Computed values

| Compound | Space group | Case | Method | Remark | Result |
|---|---|---|---|---|---|
| trigonal ordered MoS₀.₅Se₁.₅ | P3m1 | ε_biax = +2% in the (0001) plane | PBE+D3(BJ) | - | hole mass (harmonic mean over directions) 0.761 m_e; energy relative to the unstrained cell 10.76 meV/atom; mean in-plane stress, positive in tension 4.445 GPa |
| rhombohedral Zn₅Mg₂STe₆ | R3m | - | PBE+D3 | - | hole mass (harmonic mean over directions) 0.277 m_e |
| tetragonal CoLiF₄ | I4₁/amd | - | PBE+U | doubtful | hole mass (harmonic mean over directions) 6.830 m_e |
| InAl₅Te₃Se₃ | - | isolated sheet, +1% in-plane biaxial strain | LDA | - | hole mass (harmonic mean over directions) 2.134 m_e; energy relative to the unstrained cell 1.757 meV/atom; mean in-plane stress, positive in tension 0.828 N/m |
| monoclinic HfGeSi₄N₈ | Pm | - | GFN1-xTB (tight binding) | doubtful | hole mass (harmonic mean over directions) 3.598 m_e |
| trigonal ordered Ge₀.₂₅Si₀.₇₅O₂ | P3 | P = 1.5 GPa | PBEsol | - | hole mass (harmonic mean over directions) 1.918 m_e |
| monoclinic ordered Sn₀.₂Si₀.₁Ge₀.₇C | C2 | - | GFN1-xTB (tight binding) | - | hole mass (harmonic mean over directions) 0.577 m_e |
| monoclinic AlYIn₂N₄ | Cm | - | PBE | - | hole mass (harmonic mean over directions) 1.460 m_e; shear modulus (Hill average) 50.42 GPa; Young's modulus (Hill average) 133.7 GPa; Poisson's ratio (Hill average) 0.325; longitudinal speed of sound in a polycrystal 5.947 km/s |
| Ca2ZnO2Cl2 | I4/mmm | - | PBEsol | - | hole mass (harmonic mean over directions) 0.701 m_e |
| YInSc8Ga2N12 | C2/m | - | PBEsol | - | hole mass (harmonic mean over directions) 0.377 m_e |
| tetragonal TiSrN₂ | P4/nmm | - | AM05 | - | hole mass (harmonic mean over directions) 0.347 m_e |
| rhombohedral AlGaMg₃O₆ | R3m | under uniaxial strain of +1.5% in the [0001] direction, other dimensions fixed | r2SCAN | doubtful | hole mass (harmonic mean over directions) 2.904 m_e |
| monoclinic Y₂La₂N₃F₃ | Pm | under uniaxial strain of -0.8% in the [001] direction | PBE | - | hole mass (harmonic mean over directions) 1.194 m_e; energy relative to the unstrained cell 0.358 meV/atom; uniaxial stress, positive in tension -0.781 GPa |
| tetragonal Ti₂AuScO₆ | I4̄2m | - | mBJ | - | hole mass (harmonic mean over directions) 1.361 m_e |
| rhombohedral HgCsAs₃O₆ | R3 | ε_biax = +1% in the (0001) plane | TPSS | - | hole mass (harmonic mean over directions) 0.951 m_e |
| orthorhombic ordered Sn₀.₂₅Ge₀.₂₅Si₀.₅O₂ | Pmmm | under uniaxial strain of +1.6% in the [010] direction | PBEsol | - | hole mass (harmonic mean over directions) 1.421 m_e; energy relative to the unstrained cell 3.127 meV/atom; uniaxial stress, positive in tension 7.024 GPa |
| trigonal ordered W₀.₂₅Mo₀.₇₅S₀.₇₅Se₁.₂₅ | P3m1 | ε_biax = -1.2% in the (0001) plane | PBE+D3(BJ) | doubtful: the gap is so narrow that the bands may be inverted | hole mass (harmonic mean over directions) 1.090 m_e |
| orthorhombic Ti₂SnPb₃O₉ | Cmmm | - | mBJ | doubtful | hole mass (harmonic mean over directions) 0.632 m_e |
| MgSnGe2O7 | C2 | - | LDA | doubtful | hole mass (harmonic mean over directions) 3.100 m_e |
| trirutile Ta₂MgO₆ | - | under uniaxial strain of -1.6% in the [001] direction | PBEsol | - | hole mass (harmonic mean over directions) 2.112 m_e; energy relative to the unstrained cell 3.159 meV/atom; uniaxial stress, positive in tension -5.469 GPa |
| tetragonal ordered Si₀.₅Ge₂.₅N₄ | I4̄ | ε_biax = +1% in the (001) plane | PBE | doubtful | hole mass (harmonic mean over directions) 1.510 m_e |
| HfTiO4 | I41md | +1.5% biaxial strain in the (001) plane | LDA | - | hole mass (harmonic mean over directions) 2.577 m_e; energy relative to the unstrained cell 6.120 meV/atom; mean in-plane stress, positive in tension 5.679 GPa |
| rhombohedral ordered GaP₀.₂As₀.₈ | R3m | +2% biaxial strain parallel to (0001), zero out-of-plane strain | r2SCAN+D3(BJ) | - | hole mass (harmonic mean over directions) 0.098 m_e |
| orthorhombic Ca₃P₄ | Fdd2 | - | PBE+D3(BJ) | - | hole mass (harmonic mean over directions) 1.309 m_e |